First-principles data

Crystal	Symmetry	Theory	Result
tetragonal Ga₄PdLa₅	#123	r²SCAN	bare intraband plasma frequency ħω_p 3.14 eV; smallest eigenvalue of the unscreened plasma frequency tensor 1.58 eV; position of the lowest plasmon resonance 11.18 eV; plasmonic figure of merit −ε′/ε″ at 633 nm 0.30; solar-weighted absorptance of an optically thick sample 37 %; visible light transmittance of a 10 nm film 21 %
tetragonal CuAg₂SiSe₄	#82	r²SCAN	bare intraband plasma frequency ħω_p 2.23 eV; smallest eigenvalue of the unscreened plasma frequency tensor 2.08 eV; position of the lowest plasmon resonance 1.35 eV; width of the transparency window above the plasmon 0.00 eV; solar-weighted absorptance of an optically thick sample 73 %; visible light transmittance of a 10 nm film 86 %
tetragonal ZnRhZr₂	#123	r²SCAN	bare intraband plasma frequency ħω_p 4.70 eV; smallest eigenvalue of the unscreened plasma frequency tensor 4.39 eV; position of the lowest plasmon resonance 14.07 eV; plasmonic figure of merit −ε′/ε″ at 633 nm 0.30; solar-weighted absorptance of an optically thick sample 42 %; visible light transmittance of a 10 nm film 28 %
tetragonal IrMnZr₂	#123	r²SCAN	bare intraband plasma frequency ħω_p 3.37 eV; smallest eigenvalue of the unscreened plasma frequency tensor 1.21 eV; position of the lowest plasmon resonance 14.52 eV; plasmonic figure of merit −ε′/ε″ at 633 nm 0.24; solar-weighted absorptance of an optically thick sample 42 %; visible light transmittance of a 10 nm film 25 %